DFT results

[r²SCAN+rVV10] bare W(110), reaction HfCp(NMe2)3 → C11H22HfN3* + H* (by C-H scission; HfCp(NMe2)3 = (cyclopentadienyl)tris(dimethylamido)hafnium) at a full inhibitor layer of acetylacetone (enol) (bound by Hacac → C5H7O2* + ½ H2; 2.7 per nm²), 1.48 nm² cell: q_Bader of the reacting W atom at the transition state = 0.21 e, q_Bader of the reacting C atom at the transition state = 0.54 e, q_Bader of the reacting H atom at the transition state = -0.31 e